When the gas-phase reaction Ru(Me-amd)2 → Ru(Me-amd) + Me-amd (Me-amd: N,N'-dimethylacetamidinato) is calculated with a collision-limit estimate on r²SCAN-D4//PBE0-D3(BJ) (remark: not checked against measurements; a ground state's spin is unsure), the log10 of an upper bound on the high-pressure rate constant in s⁻¹ at 200 °C is -27.3, the log10 of an upper bound on the high-pressure rate constant in s⁻¹ at 300 °C is -18.9 and the log10 of an upper bound on the high-pressure rate constant in s⁻¹ at 400 °C is -13.0. We ran LAK on r²SCAN geometries on a Zn atom (bonded to 4 O; 2.98 Å from the defect) at an O vacancy holding one H (charge +1; as H on metal; the missing O was bonded to 1 In, 1 Ga and 1 Zn; nearest metals Zn at 1.8 Å, In at 2.0 Å, Ga at 2.8 Å, Zn at 3.0 Å and Zn at 3.3 Å) in amorphous InGaZnO4 of low density (5.24 g/cm³) (remark: such values missed their lab check; a learned potential made the glass; the structure isn't a minimum in HSE06) and found that its C_Q (e²qQ/h) of ⁶⁷Zn is -18.9 MHz. We ran transition-state theory on r²SCAN+rVV10 on the reaction Al-O + H2O → Al-OH + H-O of one molecule with one Al-O bond in non-crystalline HfAl2O5 (at one 1.75 Å bond picked as typical, with the attacked Al bonded to 4 O, and the leaving O to 1 Al and 2 Hf at angles of 96° and 126° to the bond) (remark: not checked against measurements; a learned potential made the glass; other bonds change too; the search is unsure in glasses with a metal; the attacked bond doesn't fully break; no tunnelling or back reaction) and found that its intrinsic rate constant at 400 °C with the molecule in place at the bond (log10 of the value in s⁻¹) is 7.5 and its intrinsic rate constant at 900 °C with the molecule in place at the bond (log10 of the value in s⁻¹) is 10.0. When the reaction [C4H11O2Si]* + Ru(tmm)(CO)3 → [C4H11O2Si]Ru(tmm)(CO)2* + CO (Ru(tmm)(CO)3 = tricarbonyl(trimethylenemethane)ruthenium) at a full inhibitor layer of butyltrihydroxysilane (bound by Si(nBu)(OH)3 + H* → SiC4H11O2* + H2O; 2.8 per nm²) on amorphous SiO2 surface bearing 4.1 OH groups per nm² (1.45 nm² cell, gas at 10 Pa) is calculated with transition-state theory on ωB97M-V//r²SCAN+rVV10 (remark: not checked against measurements; an unconfirmed saddle; one patch of a glass that a learned potential made; the separated products may be too high; the slab has a lower form; with estimated vibrations), the log10 of the net rate per site in s⁻¹ at 150 °C, ignoring competing reactions is -12.0, the log10 of the net rate per site in s⁻¹ at 250 °C, ignoring competing reactions is -10.1 and the log10 of the net rate per site in s⁻¹ at 350 °C, ignoring competing reactions is -8.7. When the complex formed by germanium at a substitutional site and nitrogen at a substitutional site in diamond cubic elemental silicon [Fd-3m] (charge 0, spin 1/2, about C3v symmetry, nucleus: Si with 3 Si at 2.34 to 2.35 Å and 1 Ge at 2.37 Å, 2.37 Å from the atom with the most spin, mean of 3 alike) is calculated with HSE06 (remark: sensitive to the k-mesh), the net unpaired spin inside the atomic Voronoi polyhedron is 0.037 electrons, the l = 0 projected spin population in the atom's PAW sphere is -0.001 electrons, the Np↑ − Np↓ in the atom's PAW sphere is 0.004 electrons and the d contribution to the site's PAW-sphere spin magnetisation is 0.005 electrons. When the surface reaction AlHBr_ads → AlH_ads + Br_ads on Al3Sc(111), Al/Sc termination is calculated with harmonic transition-state theory on RPBE//rev-vdW-DF2, the log10 of the forward rate constant in s⁻¹ at 200 °C is 9.1, the log10 of the forward rate constant in s⁻¹ at 300 °C is 9.8, the log10 of the forward rate constant in s⁻¹ at 400 °C is 10.2 and the base-10 logarithm of the per-site reverse rate constant in s⁻¹ at 300 °C and unit coverages is 10.5. When perovskite-structured BaSnO3 (stress-free, space group Pm-3m) is calculated with r²SCAN+rVV10 (remark: not checked against measurements), the ⟨Ba–X⟩ bond length is 2.914 Å, the ECN of Ba is 12.0, the ⟨Sn–X⟩ bond length is 2.060 Å and the ECN of Sn is 6. We ran r2SCAN on an In atom (bonded to 4 O; 2.87 Å from the defect) at an O vacancy (charge 0; the missing O was bonded to 4 In; nearest metals In at 1.8 Å, In at 2.2 Å, In at 2.9 Å, In at 3.0 Å and In at 3.1 Å) in amorphous In2O3 (a-In2O3) (remark: such values missed their lab check, which had only other elements; a learned potential made the glass; it may ionize in a larger cell; includes a lasting rearrangement of the glass) and found that its ¹¹⁵In quadrupolar coupling constant C_Q is 207 MHz and its ηQ is 0.84. When initially clean AlN(10-10) with 4.3 adsorbed HBr molecules per nm² (0.93 nm² cell) is calculated with HSE06//r²SCAN+rVV10, the E_vac(modified) − E_vac(unmodified), each relative to the potential deep in the slab is 1.67 eV. We ran LAK + a wind-force scattering model on the jump of one host Pt atom into a neighboring Pt vacancy in Pt2Al3 [P-3m1] (4.21 Å jump with fractional vector 1, 1, 0) (remark: the same calculation in r2SCAN missed its lab check; its sign is often wrong in transition metals; the jump passes through an intermediate minimum) and found that its electromigration wind-force coefficient K, Z*_wind × ρ, with j parallel to the jump vector (negative = force in the direction of electron flow) is -493 micro-ohm cm. We ran scalar-relativistic r²SCAN on an isolated pair of neutral Sr and Bi atoms (lowest electronic state found, positive if the Bi end is positive) and found that its dipole moment μ at an interatomic distance of 0.8 Å is -4.22 D, its dipole moment μ at an interatomic distance of 0.9 Å is -4.18 D, its dipole moment μ at an interatomic distance of 1 Å is -4.52 D, its dipole moment μ at an interatomic distance of 1.1 Å is -4.98 D, its dipole moment μ at an interatomic distance of 1.2 Å is -5.35 D and its dipole moment μ at an interatomic distance of 1.3 Å is -5.54 D. We ran rev-vdW-DF2 on CoCl(ad) + H(ad) → Co(ad) + HCl(ad) on Co/Si-terminated CoSi2(110) and found that its transition-state Co–Cl bond length for the bond being broken is 3.96 Å, its Cl-H bond length in the transition state (forming bond) is 1.55 Å, its imaginary frequency of the transition state (magnitude, rigid slab) is 391 1/cm, its net atomic Bader charges summed over the adsorbate in the transition state is -0.56 e and its ZPVE correction to the forward barrier height is -0.08 eV. We ran r²SCAN+rVV10 on SnS-type monolayer SnS (at +1% biaxial strain, relaxed from a polar start) (remark: not checked against measurements) and found that its Γ-point valence band edge referenced to the upper vacuum level is -4.991 eV and its energy of the conduction band bottom at 0.80 of the Γ-to-Y line with the top-side vacuum level set to zero is -3.061 eV. We ran PBEsol ΔSCF on HSE06 geometries on an O atom (bonded to 1 B at 1.37 Å and 1 Si at 1.65 Å with an angle of 131°; bonded to the added B; 2.0 Å into the amorphous SiO2 from the interface) at a Si dangling bond (backed by three O) with B in place of the Si (charge 0; 3.3 Å into the amorphous SiO2 from the interface) in a stack of SiO2 on Si(001) (remark: atoms' shifts narrowly missed their lab check; one small model of the interface) and found that its O 1s binding energy shift relative to the average inside the defect-free amorphous SiO2 is -0.34 eV, its O 1s initial-state shift with respect to the average binding energy in the interior of the amorphous SiO2 without the defect is 0.18 eV and its ΔBE(O 1s), final-state component, w.r.t. avg. BE inside defect-free a-SiO2 is -0.52 eV. We ran r²SCAN-D4/SMD//B3LYP-D4 on the aqueous oxidation of the Si-Si bond of Si(OSiH3)2(SiH3)-SiH3 (a cluster model of silicon under its native oxide) by HO2⁻ (3 further explicit waters, etchant at 1 mol/L, multistep oxidation) (remark: this method missed its lab check; rough, as its top isn't a saddle) and found that its Gibbs free energy barrier at 25 °C (largest rise from the reactants or any preceding minimum) is 22.5 kJ mol⁻¹ and its base-10 logarithm of the per-bond Eyring rate in s⁻¹ at 25 °C and an etchant concentration of 1 mol L⁻¹ is 8.8. When the gas-phase reaction Mo(NtBu)2(NMe2)2 + HF → Mo(NtBu)2F(NMe2) + HNMe2 is calculated with PBE0-D3(BJ) (remark: not checked against measurements), the ΔH(298 K) of reaction is -55.3 kJ mol⁻¹ and the entropy of reaction at 298 K and 1 bar is 31 J/(mol K).